When the (10-10) surface of La3Pt2NiIn3 (space group P-62m) (13.1 Å film) is calculated with r²SCAN+rVV10, the surface energy is 1.39 J/m².

When Cd substituting for Ag in Pd6AgSb (space group P4/mmm) (1 in 4) is calculated with LDA, the density of states within about 0.4 eV of the Fermi level is 0.771 states/eV per atom.